{"formula": "perovskite BaZrO₃ with 1 Mg_Zr and 2 Ta_Zr substitutions in 8 formula units", "case": "most favorable arrangement found, cell and ions relaxed, space group P4/mmm, referred to pseudo-cubic axes a ≤ b ≤ c", "xc": "PBEsol on r2SCAN+rVV10 geometries", "remark": "not checked against measurements; its symmetry isn't settled", "mean Z*_aa(Ta) [e]": 7.18, "average Born effective charge of Ta along the b axis [e]": 6.57, "average dynamical effective charge of tantalum in the c direction [e]": 6.57, "mean Z*_aa(Zr) [e]": 6.04, "average Born effective charge of Zr along the b axis [e]": 6.21, "average dynamical effective charge of zirconium in the c direction [e]": 6.21}
{"formula": "BaZrO₃ perovskite (2 Ta_Zr + 1 Ba vacancy per 8 f.u.)", "case": "most favorable arrangement found, cell and ions relaxed, space group R3̄m, referred to pseudo-cubic axes a ≤ b ≤ c", "xc": "PBEsol on r2SCAN+rVV10 geometries", "remark": "not checked against measurements", "mean Z*_aa(Ta) [e]": 7.38, "average Born effective charge of Ta along the b axis [e]": 7.38, "average dynamical effective charge of tantalum in the c direction [e]": 7.38, "mean Z*_aa(O) [e]": -2.99, "average Born effective charge of O along the b axis [e]": -2.99, "average dynamical effective charge of oxygen in the c direction [e]": -2.99}